Simulation summary

Q: What does r2SCAN meta-GGA give for an In atom (bonded to 5 O; to 6 O without the defect; 2.64 Å from the defect) at an O vacancy holding two H (charge +2; as one H on metal and a hydroxyl; the missing O was bonded to 2 In and 1 Zn; nearest metals In at 2.0 Å, In at 2.3 Å, Zn at 2.7 Å, Ga at 3.4 Å and Ga at 3.6 Å) in a-InGaZnO₄ (remark: such values missed their lab check, which had only other elements; a learned potential made the glass; the structure isn't a minimum in HSE06)?
A: The ¹¹⁵In NQCC (C_Q) is 324 MHz and the EFG tensor asymmetry is 0.64.

Task: estimate the scalar-relativistic PBE0 result for a single gas-phase pair of neutral Na and Mo atoms (lowest electronic state found, relative to the separated-atom limit) (remark: not checked against measurements).
Answer: interaction energy at a separation of 1.8 Å 4.310 eV, interaction energy at a separation of 2 Å 2.015 eV, interaction energy at a separation of 2.2 Å 0.746 eV, interaction energy at a separation of 2.4 Å 0.026 eV and interaction energy at a separation of 2.6 Å -0.367 eV

Task: estimate the BEEF-vdW on rev-vdW-DF2 geometries result for an ordered monolayer of the phosphonic acid C11H26NO3P (R-PO(OH)2 → RPO3H* + H*, R = 11-aminoundecyl, H* on a surface anion) on unfunctionalized Cu₂O(111) (remark: this kind of calculation missed its lab check; a non-stoichiometric surface may be more stable; at one density or more, not every molecule is bonded to the surface; at one density or more, protons moved, so the layer isn't quite the equation's product; at one density or more, includes a rearrangement of the surface).
Answer: surface density that minimises the energy per molecule, of the two values 3.23 and 4.84 3.23 molecules/nm²

Q: What does HSE06 ΔSCF on r2SCAN+rVV10 geometries give for an O atom (bonded to C, and to Zr of the surface) of intact adsorbed HCOOH on pristine monoclinic ZrO₂(1̄11) (at a coverage of 0.75/nm²) (remark: not checked against measurements; at best metastable, as a reacted form is lower)?
A: The ΔBE(O 1s) vs. O bonded to C in HCOOH(g) is -2.45 eV.